DFT results

crystal  case  functional  remark  result
Si0.5Ge0.5(100), with OH on each dimer's Si and H on its Ge, on alternate sides of the row  reaction Ge-H* + MoO2Cl2 → Ge-(MoO2Cl2·H)*, 1.22 nm² cell, gas at 10 Pa  transition-state theory on r2SCAN+rVV10  this method missed its lab check on sticking probabilities; a lower, reacted state exists; one random arrangement of the alloy; with estimated vibrations  log10 of the pre-exponential factor for the reaction from the adsorbed state in s⁻¹ at 250 °C 12.7; log10[k(250 °C)/s⁻¹] for the adsorbed precursor state reacting 6.7
disordered RuO2 layer on Ru(0001), with 3.8 OH per nm² (a model of ruthenium's native oxide)  reaction MoCl5 → MoCl4* + Cl* at a full inhibitor layer of aniline (bound by aniline + OH* → C6H6N* + H2O; 3.8 per nm²), less one molecule per cell,, 1.57 nm² cell  optB88-vdW//r2SCAN+rVV10  not checked against measurements; from a constrained structure, not a true saddle; its electronic state is in doubt; one patch of a glass that a learned potential made  TS energy relative to separated reactants -2.31 eV; E$_{TS}$(inhibited) − E$_{TS}$(uninhibited), each at its best site -0.32 eV
ruthenium (0001) surface with an ordered (2×2) oxygen adlayer in hcp hollows at 1/4 monolayer coverage  reaction [C4H9S]* + MoO2Cl2 → Cl* + [C4H9S]MoO2Cl at a full inhibitor layer of butanethiol (bound by BuSH → C4H9S* + ½ H2; 5.7 per nm²), less one molecule per cell,, supercell area 1.76 nm², p$_{gas}$ = 10 Pa  transition-state theory on optB88-vdW//r2SCAN+rVV10  not checked against measurements; the reference layer relaxed to a lower form; with estimated vibrations  Arrhenius-form activation energy for release of the gaseous product from the surface at 400 °C 1.51 eV; log10[k$_{des}$(product) (s⁻¹)] at 400 °C 7.5
amorphous Al$_{2}$O$_{3}$ with 7.2 OH/nm²  reaction O-H* + Si(nPr)Cl3 → O-Si(nPr)Cl2* + HCl (Si(nPr)Cl3 = trichloro(propyl)silane), supercell area 1.11 nm², p$_{gas}$ = 10 Pa  transition-state theory on HSE06-D3(BJ)//r2SCAN+rVV10  r2SCAN+rVV10 missed its lab check on sticking probabilities; a lower path may exist; an adduct forms first, over the path's highest saddle; includes a surface proton's move; one patch of a glass that a learned potential made; other bonds change too; the slab has a lower form  log10 of the net rate per site in s⁻¹ at 150 °C, for this reaction in the absence of competing ones 4.2; log10 of the net rate per site in s⁻¹ at 250 °C, for this reaction in the absence of competing ones 3.4; log10 of the net rate per site in s⁻¹ at 350 °C, for this reaction in the absence of competing ones 2.6; log10 of the net rate per site in s⁻¹ at 450 °C, for this reaction in the absence of competing ones 1.9
amorphous SiO$_{2}$ with 4.1 OH/nm²  reaction O-H* + Cu(dmap)2 → O-Cu(dmap)* + Hdmap (Cu(dmap)2 = bis(1-dimethylamino-2-propoxo)copper) at a full inhibitor layer of (dimethylamino)trimethylsilane (bound by SiMe3(NMe2) + H* → SiC3H9* + C2H7N; 2.8 per nm²), less one molecule per cell,, 1.45 nm² supercell  optB88-vdW//r2SCAN+rVV10  not checked against measurements; an unconfirmed saddle; one patch of a glass that a learned potential made; the slab has a lower form  TS energy relative to separated reactants -0.46 eV; activation energy from the adsorbed state 0.97 eV
OH-covered wurtzite CoO(0001) (5.7 bridging OH/nm²) as a model for the native oxide on Co  reaction MoO2Cl2 → MoO2Cl* + Cl* at a full inhibitor layer of butylphosphonic acid (bound by BuPO3H2 → PC4H10O3* + H*; 2.8 per nm²), less one molecule per cell,, 1.40 nm² supercell  rev-vdW-DF2//r2SCAN+rVV10  not checked against measurements; the inhibitors move aside, over an unknown barrier; this method nearly closes the oxide's gap  TS energy relative to separated reactants -2.09 eV; E$_{TS}$(inhibited) − E$_{TS}$(uninhibited), each at its best site -0.02 eV; E(adsorbed products) − E(separated reactants) -2.22 eV
aminated (001) facet of monoclinic HfO$_{2}$ with bridge sites occupied by NH$_{2}$ at 3.8 groups/nm² and OH at 3.8 groups/nm²  HfCl4 adsorbed, 1.06 nm² supercell  transition-state theory on HSE06-D3(BJ)//r2SCAN+rVV10  not checked against measurements; the slab has a lower form  activation energy of non-dissociative desorption at 250 °C (Arrhenius) 2.54 eV; log10[k$_{des}$,mol (s⁻¹)] at 150 °C -12.9; log10[k$_{des}$,mol (s⁻¹)] at 250 °C -7.1; log10[k$_{des}$,mol (s⁻¹)] at 350 °C -3.2; log10[k$_{des}$,mol (s⁻¹)] at 450 °C -0.3
TiN(100) (clean surface)  reaction [C6H5N]H* + MoO2(acac)2 → [C6H5N]MoO2(acac)* + Hacac (MoO2(acac)2 = bis(acetylacetonato)dioxomolybdenum) at a full inhibitor layer of aniline (bound by aniline → C6H6N* + ½ H2; 4.5 per nm²), less one molecule per cell,, supercell area 1.78 nm², p$_{gas}$ = 10 Pa  transition-state theory on r2SCAN+rVV10  not checked against measurements; from a constrained structure, not a true saddle; its electronic state is in doubt; the top may be a constrained point on the way into the layer; with estimated vibrations  log10 of the net rate per site in s⁻¹ at 150 °C, for this reaction in the absence of competing ones 1.8; log10 of the net rate per site in s⁻¹ at 250 °C, for this reaction in the absence of competing ones 0.9; log10 of the net rate per site in s⁻¹ at 350 °C, for this reaction in the absence of competing ones 0.4